{"compound": "a (110) superlattice of perovskite BaTiO3 and BaZrO3", "system": "1 and 1 cation planes in turn, stress-free, space group P4mm, pseudocubic axes a ≤ b", "method": "DFT-LDA", "remark": "the same calculation in r2SCAN+rVV10 missed its lab check; the cell is polar, so this may be a frozen ferroelectric's response", "a-axis soft-mode frequency [cm⁻¹]": 140, "wavenumber of the soft transverse optical phonon polarised along b [cm⁻¹]": 140, "frequency of the soft mode polarized along c [cm⁻¹]": 135, "ratio of the soft-mode dielectric strength to the ionic permittivity along a": 0.40, "soft-mode dielectric strength normalised to the sum over all polar phonons (E ∥ b)": 0.40, "c-axis soft-mode contribution normalized to the c-axis ionic dielectric constant": 0.50}
{"compound": "Ba-site co-substituted BaTiO3 perovskite (1 La + 1 Na, 8-f.u. cell)", "system": "lowest arrangement found, stress-free, space group Cm, pseudocubic axes a ≤ b ≤ c", "method": "DFT (PBEsol)", "remark": "the same calculation in r2SCAN+rVV10 missed its lab check; the cell is polar, so this may be a frozen ferroelectric's response", "a-axis soft-mode frequency [cm⁻¹]": 75, "wavenumber of the soft transverse optical phonon polarised along b [cm⁻¹]": 79, "frequency of the soft mode polarized along c [cm⁻¹]": 79, "ratio of the soft-mode dielectric strength to the ionic permittivity along a": 0.16, "soft-mode dielectric strength normalised to the sum over all polar phonons (E ∥ b)": 0.16, "c-axis soft-mode contribution normalized to the c-axis ionic dielectric constant": 0.16}
{"compound": "perovskite BaTiO3 with 1 Ca for Ba and 1 Hf for Ti in 8 formula units", "system": "one quasi-random cell, stress-free, space group R3m, pseudocubic axes a ≤ b ≤ c", "method": "DFT (PBEsol)", "remark": "the same calculation in r2SCAN+rVV10 missed its lab check; the cell is polar, so this may be a frozen ferroelectric's response", "a-axis soft-mode frequency [cm⁻¹]": 59, "wavenumber of the soft transverse optical phonon polarised along b [cm⁻¹]": 59, "frequency of the soft mode polarized along c [cm⁻¹]": 59, "ratio of the soft-mode dielectric strength to the ionic permittivity along a": 0.31, "soft-mode dielectric strength normalised to the sum over all polar phonons (E ∥ b)": 0.31, "c-axis soft-mode contribution normalized to the c-axis ionic dielectric constant": 0.31}
{"compound": "(001)-oriented SrTiO3/SrHfO3 perovskite superlattice", "system": "1 and 3 cation planes in turn, stress-free, space group Pc, pseudocubic axes a ≤ b", "method": "DFT-LDA", "remark": "the same calculation in r2SCAN+rVV10 missed its lab check; the cell is polar, so this may be a frozen ferroelectric's response; omits the quantum motion that keeps real SrTiO3 non-polar", "a-axis soft-mode frequency [cm⁻¹]": 152, "wavenumber of the soft transverse optical phonon polarised along b [cm⁻¹]": 152, "frequency of the soft mode polarized along c [cm⁻¹]": 195, "ratio of the soft-mode dielectric strength to the ionic permittivity along a": 0.07, "soft-mode dielectric strength normalised to the sum over all polar phonons (E ∥ b)": 0.07, "c-axis soft-mode contribution normalized to the c-axis ionic dielectric constant": 0.38}
{"compound": "perovskite cell of 8 CaTiO3 units with 1 of its calcium atoms replaced by zinc", "system": "stress-free, space group Pm, pseudocubic axes a ≤ b ≤ c", "method": "DFT (PBEsol)", "remark": "the same calculation in r2SCAN+rVV10 missed its lab check; the perovskite cell's tilts and polarity may come from its cation order; the cell is polar, so this may be a frozen ferroelectric's response", "a-axis soft-mode frequency [cm⁻¹]": 111, "wavenumber of the soft transverse optical phonon polarised along b [cm⁻¹]": 102, "frequency of the soft mode polarized along c [cm⁻¹]": 146, "ratio of the soft-mode dielectric strength to the ionic permittivity along a": 0.42, "soft-mode dielectric strength normalised to the sum over all polar phonons (E ∥ b)": 0.13, "c-axis soft-mode contribution normalized to the c-axis ionic dielectric constant": 0.14}
{"compound": "perovskite (BaZrO3)_8 cell with 1 H inserted interstitially and Sc occupying 1 of the Zr positions", "system": "lowest arrangement found, stress-free, space group Pm, pseudocubic axes a ≤ b ≤ c", "method": "r2SCAN+rVV10", "remark": "this method missed its lab check", "a-axis soft-mode frequency [cm⁻¹]": 116, "wavenumber of the soft transverse optical phonon polarised along b [cm⁻¹]": 108, "frequency of the soft mode polarized along c [cm⁻¹]": 123, "ratio of the soft-mode dielectric strength to the ionic permittivity along a": 0.29, "soft-mode dielectric strength normalised to the sum over all polar phonons (E ∥ b)": 0.36, "c-axis soft-mode contribution normalized to the c-axis ionic dielectric constant": 0.12}
{"compound": "(Nb_Mg)_2(Li_Mg)_6 in rock-salt MgO, 16-f.u. cell", "system": "lowest arrangement found, stress-free, space group Fmmm, pseudocubic axes a ≤ b ≤ c", "method": "DFT (PBEsol)", "remark": "the same calculation in r2SCAN+rVV10 missed its lab check", "a-axis soft-mode frequency [cm⁻¹]": 168, "wavenumber of the soft transverse optical phonon polarised along b [cm⁻¹]": 195, "frequency of the soft mode polarized along c [cm⁻¹]": 195, "ratio of the soft-mode dielectric strength to the ionic permittivity along a": 0.23, "soft-mode dielectric strength normalised to the sum over all polar phonons (E ∥ b)": 0.15, "c-axis soft-mode contribution normalized to the c-axis ionic dielectric constant": 0.15}
{"compound": "perovskite cell of 8 SrZrO3 units with 1 of its zirconium atoms replaced by germanium", "system": "stress-free, space group P-1, pseudocubic axes a ≤ b ≤ c", "method": "r2SCAN+rVV10", "remark": "this method missed its lab check", "a-axis soft-mode frequency [cm⁻¹]": 77, "wavenumber of the soft transverse optical phonon polarised along b [cm⁻¹]": 77, "frequency of the soft mode polarized along c [cm⁻¹]": 231, "ratio of the soft-mode dielectric strength to the ionic permittivity along a": 0.15, "soft-mode dielectric strength normalised to the sum over all polar phonons (E ∥ b)": 0.20, "c-axis soft-mode contribution normalized to the c-axis ionic dielectric constant": 0.11}
{"compound": "anatase TiO2 with 4 V for Ti and 1 Ti vacancy in 16 formula units", "system": "lowest arrangement found, stress-free, space group C2, the ideal anatase cell's axes a ≤ b", "method": "r2SCAN+rVV10", "remark": "this method missed its lab check; the cell is polar, so this may be a frozen ferroelectric's response", "a-axis soft-mode frequency [cm⁻¹]": 46, "wavenumber of the soft transverse optical phonon polarised along b [cm⁻¹]": 46, "frequency of the soft mode polarized along c [cm⁻¹]": 46, "ratio of the soft-mode dielectric strength to the ionic permittivity along a": 0.22, "soft-mode dielectric strength normalised to the sum over all polar phonons (E ∥ b)": 0.22, "c-axis soft-mode contribution normalized to the c-axis ionic dielectric constant": 0.10}
{"compound": "perovskite-type KTaO3", "system": "(111) film at +2% biaxial strain, space group Cm, pseudocubic axes a ≤ b ≤ c", "method": "DFT-LDA", "remark": "the same calculation in r2SCAN+rVV10 missed its lab check; functionals disagree on how polar it is; the cell is polar, so this may be a frozen ferroelectric's response; r2SCAN+rVV10 missed a lab check of how strain shifts anatase's soft mode; the soft mode is very sensitive to the pseudopotentials", "a-axis soft-mode frequency [cm⁻¹]": 34, "wavenumber of the soft transverse optical phonon polarised along b [cm⁻¹]": 34, "frequency of the soft mode polarized along c [cm⁻¹]": 34, "ratio of the soft-mode dielectric strength to the ionic permittivity along a": 0.31, "soft-mode dielectric strength normalised to the sum over all polar phonons (E ∥ b)": 0.31, "c-axis soft-mode contribution normalized to the c-axis ionic dielectric constant": 0.86}
{"compound": "RP Ba4Hf3O10", "system": "(001) film at +2% biaxial strain, space group Cmce, the ideal Ruddlesden-Popper cell's axes a ≤ b", "method": "DFT (PBEsol)", "remark": "the same calculation in r2SCAN+rVV10 missed its lab check; functionals give different space groups; r2SCAN+rVV10 missed a lab check of how strain shifts anatase's soft mode", "a-axis soft-mode frequency [cm⁻¹]": 78, "wavenumber of the soft transverse optical phonon polarised along b [cm⁻¹]": 78, "frequency of the soft mode polarized along c [cm⁻¹]": 109, "ratio of the soft-mode dielectric strength to the ionic permittivity along a": 0.40, "soft-mode dielectric strength normalised to the sum over all polar phonons (E ∥ b)": 0.40, "c-axis soft-mode contribution normalized to the c-axis ionic dielectric constant": 0.24}
{"compound": "rutile TiO2 codoped with 1 Sr_Ti and 2 Ta_Ti per 16 f.u.", "system": "lowest arrangement found, stress-free, space group P1, the ideal rutile cell's axes a ≤ b", "method": "DFT-LDA", "remark": "the same calculation in r2SCAN+rVV10 missed its lab check; the rutile cell can't hold a distortion that may lower it; the cell is polar, so this may be a frozen ferroelectric's response; undoped rutile TiO2 comes out much too soft", "a-axis soft-mode frequency [cm⁻¹]": 45, "wavenumber of the soft transverse optical phonon polarised along b [cm⁻¹]": 45, "frequency of the soft mode polarized along c [cm⁻¹]": 71, "ratio of the soft-mode dielectric strength to the ionic permittivity along a": 0.13, "soft-mode dielectric strength normalised to the sum over all polar phonons (E ∥ b)": 0.18, "c-axis soft-mode contribution normalized to the c-axis ionic dielectric constant": 0.33}